We ran PBEsol on a substitutional antimony impurity at the silicon site (site 7 of 8) in SiGe (space group P2_1, No. 4) (1 out of 16) (remark: doubtful: it includes the strain energy of another functional's geometry) and found that its substitution energy is 0.8 eV.
When a substitutional scandium impurity at the zirconium site in barium zirconium tantalum oxide Ba2ZrTaO6 (space group Fm-3m, No. 225) (1 out of 4) is calculated with PET-MAD-S 1.6 (machine-learned potential), the substitution energy is -1.7 eV.
We ran MACE-MPA-0+D3(BJ) (machine-learned potential) on Cl substituting for I in alpha-TiNI (space group Pmmn) (1 in 8) and found that its substitution energy is -0.9 eV.
When Pb substituting for In in Sc3InN4 (space group R-3m) (1 in 4) is calculated with PBEsol, the substitution energy is 2.3 eV.
When a substitutional arsenic impurity at the tellurium site (next to 1 Mo and 2 W) in W3MoSe4Te4 (space group Pmm2, No. 25) (1 out of 8) is calculated with PBE+D3(BJ), the substitution energy is 0.7 eV.
We ran PBE on a substitutional lanthanum impurity at the strontium site in C15 SrPt2 (1 out of 8) and found that its substitution energy is -0.7 eV.
We ran PBEsol on a substitutional silver impurity at the nickel site (site 2 of 3) in nickel platinum silicide Ni3PtSi4 (space group Pm, No. 6) (1 out of 12) and found that its substitution energy is 2.5 eV.
We ran PET-OMat-S (machine-learned potential) on Sn substituting for Si (next to 4 Pt, 3 Ti and 2 Zr) in ZrTiPt2Si2 (space group Pmn21) (1 in 8) and found that its substitution energy is 1.7 eV.
We ran SevenNet-0+D3(BJ) (machine-learned potential) on Fe substituting for Mo (site 1 of 2) in WMo3S8 (space group Imm2) (1 in 6) and found that its substitution energy is 2.3 eV.
We ran PBE on a substitutional hafnium impurity at the zirconium site in monoclinic zirconia (1 out of 8) (remark: doubtful: it includes the strain energy of another functional's geometry) and found that its substitution energy is 0.0 eV.
When a substitutional sulfur impurity at the phosphorus site in Al4PAs2Sb (space group Pmm2, No. 25) (1 out of 4) is calculated with PBEsol, the substitution energy is 0.3 eV.
When a substitutional scandium impurity at the niobium site in KSrNbPO6 (space group F-43m, No. 216) (1 out of 4) is calculated with PBEsol, the substitution energy is -4.6 eV.
When a substitutional sulfur impurity at the boron site (6-fold site) in MnIrB2P2 (space group P1, No. 1) (1 out of 12) is calculated with r2SCAN (remark: doubtful: it includes the strain energy of another functional's geometry), the substitution energy is -1.6 eV.
When a substitutional tin impurity at the indium site (site 2 of 2) in In5BN6 (space group P31m, No. 157) (1 out of 15) is calculated with PBEsol (remark: doubtful: it includes the strain energy of another functional's geometry), the substitution energy is 0.5 eV.
We ran PET-MAD-S 1.6 (machine-learned potential) on a substitutional nitrogen impurity at the sulfur site in Ge2SSe (space group Pmn2_1, No. 31) (1 out of 8) (remark: doubtful: it includes the strain energy of another functional's geometry) and found that its substitution energy is 1.7 eV.
When a substitutional arsenic impurity at the sulfur site (next to 3 Ta) in TaMoS2Se2 (space group P3m1, No. 156) (1 out of 8) is calculated with PBE+D3(BJ), the substitution energy is 2.3 eV.
When a substitutional indium impurity at the gallium site (site 3 of 3) in Ga3AlN3P (space group P3m1, No. 156) (1 out of 12) is calculated with PBEsol, the substitution energy is 0.7 eV.
We ran PBE on a substitutional vanadium impurity at the silicon site (site 1 of 2) in alpha-silicon nitride (1 out of 12) and found that its substitution energy is 1.7 eV.
We ran PET-OMat-S (machine-learned potential) on a substitutional titanium impurity at the niobium site in hafnium tantalum niobium nitride Hf2Ta3NbN6 (space group P-6m2, No. 187) (1 out of 4) and found that its substitution energy is -1.2 eV.
We ran SevenNet-l3i5 (machine-learned potential) on a substitutional aluminum impurity at the germanium site (site 1 of 5) in Ge5SiN8 (space group Pm, No. 6) (1 out of 10) and found that its substitution energy is -1.4 eV.
When a substitutional manganese impurity at the tin site (site 2 of 2) in tin germanide SnGe2 (space group P3m1, No. 156) (1 out of 8) is calculated with SevenNet-l3i5 (machine-learned potential), the substitution energy is 1.1 eV.
When Zn substituting for Sn in Nb6SnPb (space group Pm-3) (1 in 4) is calculated with PBEsol, the substitution energy is 1.2 eV.
We ran r2SCAN on a substitutional carbon impurity at the nitrogen site in hafnium zirconium nitride HfZrN (space group Pmn2_1, No. 31) (1 out of 8) and found that its substitution energy is 1.8 eV.
We ran PBEsol on a substitutional zinc impurity at the indium site in Pt-In-Ga compound PtInGa (space group F-43m, No. 216) (1 out of 8) and found that its substitution energy is 0.2 eV.
When a substitutional iron impurity at the platinum site in magnesium platinum silicide Mg2PtSi (space group P6_3/mmc, No. 194) (1 out of 8) is calculated with MACE-MPA-0 (machine-learned potential), the substitution energy is 1.8 eV.
We ran r2SCAN on a substitutional zirconium impurity at the hafnium site in rock-salt hafnium carbide (1 out of 16) (remark: doubtful: it includes the strain energy of another functional's geometry) and found that its substitution energy is 0.3 eV.
When a substitutional arsenic impurity at the selenium site in MoSeTe (space group P-6m2, No. 187) (1 out of 8) is calculated with rev-vdW-DF2, the substitution energy is 1.2 eV.
When a substitutional vanadium impurity at the titanium site (site 1 of 2) in Ti2Si3C5 (space group P3m1, No. 156) (1 out of 6) is calculated with PBEsol (remark: doubtful: it includes the strain energy of another functional's geometry), the substitution energy is 0.8 eV.
When Ta substituting for Sc (site 2 of 2) in Sc6CdIn (space group P-6m2) (1 in 18) is calculated with r2SCAN, the substitution energy is 1.0 eV.
We ran PBEsol on a substitutional selenium impurity at the iodine site in Th2SbO2I (space group P4mm, No. 99) (1 out of 4) (remark: doubtful) and found that its substitution energy is -0.4 eV.
We ran LDA on a substitutional scandium impurity at the lanthanum site in potassium lanthanum hafnium oxide KLaHf2O6 (space group I-42m, No. 121) (1 out of 4) (remark: doubtful: it includes the strain energy of another functional's geometry) and found that its substitution energy is 1.0 eV.
When a substitutional gallium impurity at the tin site in SnSi3C4 (space group P3m1, No. 156) ((0001) biaxial strain ε∥ = +1.5% (ordered-cell indexing), 1 of 4 sublattice sites) is calculated with LDA (remark: doubtful: it includes the strain energy of another functional's geometry), the substitution energy is -0.4 eV.